Computed values

homogeneous gas-phase protolytic reaction between Ta(CH3)2(OH)Cl2 and H2O producing Ta(CH3)(OH)2Cl2 and CH4 by PW6B95-D3(BJ)//ωB97X-D3(BJ) (remark: the same calculation in ωB97M-V missed its lab check on transition metals' reaction enthalpies) -> ΔrH(298 K) -148.6 kJ mol⁻¹
bimolecular gas-phase abstraction step SiCl3 + Nb(CH3)3Cl2 → SiCl4 + Nb(CH3)3Cl by PW6B95-D3(BJ)//ωB97X-D3(BJ) (remark: the same calculation in ωB97M-V missed its lab check on transition metals' reaction enthalpies) -> ΔrH(298 K) -75.0 kJ mol⁻¹
metathesis reaction TiH3Cl + BH3 → TiH4 + BH2Cl in the gas phase by PW6B95-D3(BJ)//ωB97X-D3(BJ) (remark: not checked against measurements) -> ΔrH(298 K) 114.5 kJ mol⁻¹
gas-phase ligand exchange Ni(EtCp)2 + AlCl3 → Ni(EtCp)Cl + Al(EtCp)Cl2 by PW6B95-D3(BJ)//ωB97X-D3(BJ) (remark: not checked against measurements) -> ΔrH(298 K) 44.4 kJ mol⁻¹
metathesis reaction Ga(C2H5)(CH3)2 + Al(CH3)3 → Ga(CH3)3 + Al(C2H5)(CH3)2 in the gas phase by CCSD(T)//ωB97X-D3(BJ) (remark: not checked against measurements) -> ΔrH(298 K) 4.8 kJ mol⁻¹
the gas-phase protolysis Pt(CH3)2(cod) + CH3CH(CH3)OH → Pt(CH3CH(CH3)O)(CH3)(cod) + CH4, cod: 1,5-cyclooctadiene by PBE0-D3(BJ)//ωB97X-D3(BJ) (remark: the same calculation in ωB97M-V missed its lab check on transition metals' reaction enthalpies) -> ΔrH(298 K) -27.0 kJ mol⁻¹
gas-phase ligand exchange Rh(EtCp)(CO)2 + Al(CH3)3 → Rh(CH3)(CO)2 + Al(EtCp)(CH3)2 by r2SCAN-D4//ωB97X-D3(BJ) (remark: not checked against measurements) -> ΔrH(298 K) 153.3 kJ mol⁻¹
the gas-phase reaction CF2C(OH)CHC(CF3)OH → CF3C(O)CHC(CF2)OH + H by r2SCAN-D4//PBE0-D3(BJ) (remark: not checked against measurements) -> ΔrH(298 K) 262.0 kJ mol⁻¹
bimolecular gas-phase abstraction step GeH3 + GeCl4 → GeH3Cl + GeCl3 by ωB97M-V//ωB97X-D3(BJ) -> ΔrH(298 K) -27.2 kJ mol⁻¹, reaction free energy ΔG at 100 °C and 1 bar -35.3 kJ mol⁻¹, reaction free energy ΔG at 200 °C and 1 bar -37.4 kJ mol⁻¹, reaction free energy ΔG at 300 °C and 1 bar -39.4 kJ mol⁻¹, reaction free energy ΔG at 400 °C and 1 bar -41.4 kJ mol⁻¹
the gas-phase abstraction Cu(Me-amd) + OH → Cu(CH3NC(CH3)NCH2) + H2O, Me-amd: N,N'-dimethylacetamidinate by ωB97M-V//ωB97X-D3(BJ) (remark: this method missed its lab check on transition metals' reaction enthalpies) -> ΔrH(298 K) -154.6 kJ mol⁻¹, reaction free energy ΔG at 100 °C and 1 bar -153.2 kJ mol⁻¹, reaction free energy ΔG at 200 °C and 1 bar -153.2 kJ mol⁻¹, reaction free energy ΔG at 300 °C and 1 bar -153.2 kJ mol⁻¹, reaction free energy ΔG at 400 °C and 1 bar -153.3 kJ mol⁻¹
metathesis reaction GaH2F + BH3 → GaH3 + BH2F in the gas phase by r2SCAN-D4//ωB97X-D3(BJ) (remark: not checked against measurements) -> ΔrH(298 K) -47.0 kJ mol⁻¹
homogeneous gas-phase protolytic reaction between MoCl4 and HBr producing MoBrCl3 and HCl by ωB97M-V//ωB97X-D3(BJ) (remark: this method missed its lab check on transition metals' reaction enthalpies) -> ΔrH(298 K) -5.9 kJ mol⁻¹, reaction free energy ΔG at 100 °C and 1 bar -8.9 kJ mol⁻¹, reaction free energy ΔG at 200 °C and 1 bar -9.6 kJ mol⁻¹, reaction free energy ΔG at 300 °C and 1 bar -10.2 kJ mol⁻¹, reaction free energy ΔG at 400 °C and 1 bar -10.8 kJ mol⁻¹